Simulation summary

Within r²SCAN, MnRuIr2 (P4/mmm, tetragonal) is found to have a Mn 3d contribution to N(EF) in states per eV per Mn atom of 0.54, a Ru 4d contribution to N(EF) in states per eV per Ru atom of 0.89 and an Ir 5d contribution to N(EF) in states per eV per Ir atom of 0.78.